Computed values

compound & method & remark & electron injection barrier [eV] & hole injection barrier [eV] \\
\hline
V$_3$Si/Si(111), with segregated Te & r2SCAN with HSE06 band edges & this method failed its lab check & 0.21 & 0.91 \\
NbAs$_2$(20$\bar{1}$) contact on B$_4$C(010) & r2SCAN+rVV10 with HSE06 band edges & this method failed a lab check: a barrier's change between two metals on one substrate & 2.10 & 1.68 \\
α-FeSi2 on BP(001) & r2SCAN with HSE06 band edges & this method failed a lab check: a barrier's change between two contacts on one III–V crystal; this method failed a lab check: a barrier's change between two nitrides or other such compounds on Si or Ge & 1.34 & 0.60 \\
Os/ZnTe(001) & r2SCAN with HSE06 band edges & this method failed a lab check: a barrier's change between two contacts on one III–V crystal; this method failed a lab check: a barrier's change between two nitrides or other such compounds on Si or Ge & 1.60 & 0.36 \\
La/AlAs(110) & r2SCAN with HSE06 band edges & this method failed a lab check: a barrier's change between two contacts on one III–V crystal; this method failed a lab check: a barrier's change between two nitrides or other such compounds on Si or Ge & 0.62 & 1.37 \\
Y$_5$Ge$_3$/GaSb(001) & r2SCAN with HSE06 band edges & this method failed its lab check & 0.14 & 0.40 \\
ScAl$_3$(100) contact on SrBi$_2$Ta$_2$O$_9$(100) & r2SCAN+rVV10 with HSE06 band edges & this method failed a lab check: a barrier's change between two metals on one substrate & 1.15 & 2.59 \\
CuZn on InP(001) & r2SCAN with HSE06 band edges & this method failed its lab check & 0.40 & 0.94 \\